Within r2SCAN, orthorhombic NpTa₃O₁₀ [Fddd] is found to have a Np-projected spin moment magnitude from a calculation with spin-orbit coupling of 1.54 μB.
Within r2SCAN, trigonal RbIrIO₆ [P312] is found to have an Ir-projected spin moment magnitude from a calculation with spin-orbit coupling of 0.41 μB and a total spin magnetization with SOC of 0.94 μB per formula unit.
Within r2SCAN+U, elpasolite Cs₂NaUCl₆ is found to have a U-projected spin moment magnitude from a calculation with spin-orbit coupling of 2.60 μB and a total spin magnetization with SOC of 2.90 μB per formula unit.
Within r2SCAN, monoclinic UCr₅P₃ [P2₁/m] is found to have a U-projected spin moment magnitude from a calculation with spin-orbit coupling of 1.75 μB.
Within r2SCAN+rVV10, RbNpAu2Sb2 [P-3m1] is found to have a Np-projected spin moment magnitude from a calculation with spin-orbit coupling of 3.70 μB and a total spin magnetization with SOC of 3.92 μB per formula unit.
Tl2HgNpCl6 [R3] was studied in r2SCAN+rVV10, where its Np-projected spin moment magnitude from a calculation with spin-orbit coupling equals 2.72 μB and its total spin magnetization with SOC equals 2.87 μB per formula unit.
triclinic Na₃LiNp₂O₆ [P1̄] was studied in r2SCAN, where its Np-projected spin moment magnitude from a calculation with spin-orbit coupling equals 2.45 μB.
Within r2SCAN, monoclinic TaVSb₄ [Cm] is found to have a V-projected spin moment magnitude from a calculation with spin-orbit coupling of 0.51 μB.
BiMg30CoO32 [P4/mmm] was studied in r2SCAN+U, where its Co-projected spin moment magnitude from a calculation with spin-orbit coupling equals 1.84 μB and its total spin magnetization with SOC equals 2.00 μB per formula unit.
FrCm2Cl8 [Cmmm] was studied in r2SCAN+rVV10, where its Cm-site μ_spin magnitude (incl. SO coupling) equals 6.52 μB and its total spin magnetization with SOC equals 0.06 μB per formula unit.
Within r2SCAN, orthorhombic TiFeSb [Pnma] is found to have a Ti-projected spin moment magnitude from a calculation with spin-orbit coupling of 0.54 μB and a Fe-projected spin moment magnitude from a calculation with spin-orbit coupling of 2.23 μB.
Within r2SCAN, tetragonal Cr₃CoIr₁₂ [P4/mmm] is found to have a Cr-projected spin moment magnitude from a calculation with spin-orbit coupling of 2.35 μB, a Co-projected spin moment magnitude from a calculation with spin-orbit coupling of 1.90 μB, an Ir-projected spin moment magnitude from a calculation with spin-orbit coupling of 0.30 μB and a total spin magnetization with SOC of 1.73 μB per formula unit.